First-principles data

compound; space group; system; theory; result
CaCuS₂SeY; #63; electrons; r2SCAN + SOC; "max. power factor/τ (T = 300 K) 5.4 ×10¹⁰ W/(m K² s); max. power factor/τ (T = 600 K) 14 ×10¹⁰ W/(m K² s); max. power factor/τ (T = 900 K) 25 ×10¹⁰ W/(m K² s)"
double perovskite CoMnO₆Y₂; -; -; r2SCAN+U; "√⟨u_a²⟩ of Mn at 298 K 0.054 angstrom; b-axis RMS displacement of Mn at 298 K 0.054 angstrom; u_rms,∥c(Mn, 298 K) 0.054 angstrom; √⟨u_a²⟩ of O at 298 K 0.074 angstrom; b-axis RMS displacement of O at 298 K 0.073 angstrom; u_rms,∥c(O, 298 K) 0.075 angstrom"